First-principles data

When rhombohedral IrPt2Sn4 (R-3m) is calculated with PET-OMat-S (machine-learned potential), the ΔEf is -0.42 eV atom⁻¹. We ran rev-vdW-DF2 on monoclinic Y6SiC2I6 (C2/m) and found that its ΔEf is -1.28 eV atom⁻¹. We ran PET-MAD-S 1.6 (machine-learned potential) on Ag3InSn2 (Cmcm) and found that its ΔEf is 0.06 eV atom⁻¹. When Li2TiN2 (P-3m1) is calculated with HSE06, the ΔEf is -1.15 eV atom⁻¹. When monoclinic Bi2In3SbTe9 (Cm) is calculated with r2SCAN+D3(BJ), the ΔEf is -0.30 eV atom⁻¹. We ran HSE06 on monoclinic C2SiGe5 (Pm) (remark: doubtful: it includes the strain energy of another functional's geometry) and found that its ΔEf is 0.39 eV atom⁻¹. We ran rVV10 on monoclinic Tl3AlGa2Se4Te2 (Cm) and found that its ΔEf is -0.29 eV atom⁻¹. We ran rev-vdW-DF2 on an ultrathin sheet of monoclinic NbW3S8 (Pm) (1 layer thick) (remark: doubtful: it includes the strain energy of another functional's geometry) and found that its ΔEf is -1.02 eV atom⁻¹. When Sr6InAl (I4/mmm) is calculated with rMS-RPBEl (remark: doubtful: it includes the strain energy of another functional's geometry), the ΔEf is -0.12 eV atom⁻¹. We ran optPBE-vdW on orthorhombic Sr2Pd3P3 (Immm) and found that its ΔEf is -0.92 eV atom⁻¹. When TiSn4S5Se5 (Cm) is calculated with HSE06+D3(BJ) (remark: doubtful: it includes the strain energy of another functional's geometry), the ΔEf is -0.67 eV atom⁻¹. We ran BEEF-vdW on Sc4Hf4CoIr3Cu4 (P-43m) (remark: doubtful: it includes the strain energy of another functional's geometry) and found that its ΔEf is -0.53 eV atom⁻¹. We ran SevenNet-l3i5 (machine-learned potential) on monoclinic CsKTi2O12I2 (C2) and found that its ΔEf is -1.56 eV atom⁻¹. When Ti3AgTe6 (R-3) is calculated with HSE06 (remark: doubtful: it includes the strain energy of another functional's geometry), the ΔEf is -0.70 eV atom⁻¹. We ran r2SCAN+rVV10+SOC on orthorhombic Ba2MgAsSb (Cmc21) (remark: doubtful: it includes the strain energy of another functional's geometry) and found that its ΔEf is -1.20 eV atom⁻¹. When tetragonal HfTiB4 (I-4m2) is calculated with SCAN (remark: doubtful: it includes the strain energy of another functional's geometry), the ΔEf is -1.01 eV atom⁻¹.